Task: estimate the WC result for BaPd2Zn5 (Immm) (on the lattice of BaPd2Al5).
Answer: average DOS within approximately ±0.2 eV of the Fermi level 0.454 states/eV per atom

Task: estimate the HSE06 hybrid DFT result for AlGaN₂ (#156) (ordered, space group P3m1, 25% unlike pairs).
Answer: calculated electronic band gap 3.88 eV

Q: What does r2SCAN meta-GGA give for TaV2MoO6 (R3) (+1.6% biaxial strain in the (0001) plane, other dimensions held)?
A: The average DOS within approximately ±0.2 eV of the Fermi level is 0.278 states/eV per atom, the degree of spin polarisation around E_F is -64.03 %, the largest on-site spin moment is 1.877 μ_B, the E_strained − E_unstrained is 6.694 meV per atom and the average in-plane normal stress (+ tensile, − compressive) is 6.976 GPa.

Q: What does HSE06 hybrid DFT give for CoNiRhRu (#35) (remark: doubtful: the cell isn't fully relaxed)?
A: The net spin moment is 1.51 Bohr magnetons per atom.

Q: What does DFT-LDA give for SrIrRhO6 (P312)?
A: The average DOS within approximately ±0.4 eV of the Fermi level is 0.733 states/eV per atom, the degree of spin polarisation around E_F is 7.00 % and the largest on-site spin moment is 0.566 μ_B.

Task: estimate the SOGGA result for BaS6 (C2/c).
Answer: electron effective mass m* 1.01 mₑ

Task: estimate the SevenNet-0 (machine-learned potential) result for HgZn₄O₅ (#87).
Answer: c44 60.94 GPa, Poisson's ratio (Voigt–Reuss–Hill average) 0.377, longitudinal sound velocity v_l (polycrystalline) 4.626 km/s, transverse acoustic velocity v_T in polycrystalline form 2.055 km/s and Debye temperature Θ_D from the average sound velocity 307.7 K

Task: estimate the HSE06 hybrid DFT result for Hg₂Cd₂Te₃S (#1) (-3% [001] uniaxial strain).
Answer: calculated electronic band gap 0.68 eV